DFT results

crystal & symmetry & case & theory & remark & result \\
\hline
monoclinic Al$_{2}$TaNbO$_{8}$ & Cm, no. 8 & under biaxial strain of -3% in the (100) plane & DFT (PBEsol) & doubtful & directionally averaged hole effective mass (harmonic mean) 3.349 m_e \\
rhombohedral NaFeO$_{3}$ & R$\bar{3}$, no. 148 & - & r2SCAN meta-GGA & doubtful & directionally averaged hole effective mass (harmonic mean) 3.022 m_e \\
monoclinic C$_{8}$H$_{18}$N$_{2}$Se$_{4}$ & C2/m, no. 12 & - & r2SCAN+rVV10 & - & directionally averaged hole effective mass (harmonic mean) 2.314 m_e \\
rhombohedral ZnGa$_{2}$GeO$_{6}$ & R3, no. 146 & - & r2SCAN meta-GGA & - & directionally averaged hole effective mass (harmonic mean) 2.019 m_e \\
monoclinic K$_{2}$HgCl$_{4}$ & C2/m, no. 12 & - & MS1 & doubtful & directionally averaged hole effective mass (harmonic mean) 1.928 m_e \\
Ba2BiPO6 & Fm-3m & - & LDA (VWN) & doubtful & directionally averaged hole effective mass (harmonic mean) 1.053 m_e \\
trigonal ZnGa$_{2}$S$_{4}$ (zinc thiogallate) & P$\bar{3}$m1, no. 164 & at the lattice parameters of ZnIn$_{2}$S$_{4}$ & MGGAC & - & directionally averaged hole effective mass (harmonic mean) 0.606 m_e \\
rhombohedral KAgC$_{2}$N$_{2}$ & R$\bar{3}$m, no. 166 & - & DFT (PBEsol) & - & directionally averaged hole effective mass (harmonic mean) 2.606 m_e \\
NaCl-type strontia & - & under biaxial strain of +1% in the (110) plane & DFT (PBEsol) & - & directionally averaged hole effective mass (harmonic mean) 0.824 m_e; strain energy E$_{s}$ 1.968 meV per atom; mean in-plane stress σ$_{∥}$ (positive = tensile) 1.859 GPa \\
Ca2AlBiO6 & I4/m & - & DFT (PBEsol) & doubtful & directionally averaged hole effective mass (harmonic mean) 1.882 m_e \\
Ag2CuPO4 & P1 & +1.6% uniaxial strain along [001] & r2SCAN meta-GGA & - & directionally averaged hole effective mass (harmonic mean) 2.700 m_e; strain energy E$_{s}$ 0.428 meV per atom; tension-positive uniaxial stress 0.888 GPa \\
rhombohedral Cd$_{3}$Mg$_{2}$Te$_{5}$ & R3m, no. 160 & - & WC & - & directionally averaged hole effective mass (harmonic mean) 0.254 m_e \\
monoclinic Ca$_{4}$H$_{6}$BrCl & C2/m, no. 12 & uniaxially strained by -3% along [010] & AM05 & - & directionally averaged hole effective mass (harmonic mean) 0.214 m_e \\
AgH4WNSe4 & I-4 & on the lattice of AgH4WNS4 & rev-vdW-DF2 & - & directionally averaged hole effective mass (harmonic mean) 0.746 m_e; median photon energy hν for optical transitions 3.050 eV \\
monoclinic Ca$_{2}$WSeO$_{8}$ & P2/c, no. 13 & uniaxially strained by +2.25% along [100] & r2SCAN meta-GGA & - & directionally averaged hole effective mass (harmonic mean) 2.347 m_e; strain energy E$_{s}$ 1.867 meV per atom; tension-positive uniaxial stress 2.298 GPa \\
tetragonal Tl$_{2}$SeCl$_{4}$Br$_{2}$ & I4/mmm, no. 139 & under biaxial strain of +1.5% in the (001) plane & DFT-LDA & doubtful & directionally averaged hole effective mass (harmonic mean) 1.314 m_e \\
tetragonal AuAlSiSe$_{4}$ & I$\bar{4}$, no. 82 & - & v2-sregTM & - & directionally averaged hole effective mass (harmonic mean) 1.000 m_e \\
orthorhombic C$_{2}$H$_{6}$Cl$_{5}$TaTe & Cmc2$_{1}$, no. 36 & at 4 GPa & HLE17 & - & directionally averaged hole effective mass (harmonic mean) 1.507 m_e \\
SrHfO3 & Cmcm & - & r2SCAN meta-GGA & - & directionally averaged hole effective mass (harmonic mean) 2.400 m_e \\
monoclinic C$_{4}$H$_{8}$N$_{2}$O$_{3}$ & P2$_{1}$, no. 4 & at 3 GPa & DFT-LDA & - & directionally averaged hole effective mass (harmonic mean) 2.200 m_e \\
trigonal Sr$_{2}$CdZnO$_{2}$Te$_{2}$ & P3m1, no. 156 & - & r2SCAN meta-GGA & - & directionally averaged hole effective mass (harmonic mean) 0.376 m_e; Voigt–Reuss–Hill shear modulus 24.37 GPa; Hill Young's modulus E$_{H}$ 62.81 GPa; elastic constant C$_{11}$ 91.05 GPa; elastic constant C$_{12}$ 41.04 GPa \\
COTe & R3m & -1% uniaxial strain along [11-20] & HSE06+D3 & doubtful & directionally averaged hole effective mass (harmonic mean) 1.700 m_e \\
triclinic C$_{13}$H$_{6}$S$_{12}$ & P$\bar{1}$, no. 2 & - & DFT-LDA & - & directionally averaged hole effective mass (harmonic mean) 1.460 m_e \\
tetragonal Cu$_{2}$InGaS$_{4}$ & I$\bar{4}$2m, no. 121 & at 3 GPa & mBJ & - & directionally averaged hole effective mass (harmonic mean) 0.699 m_e \\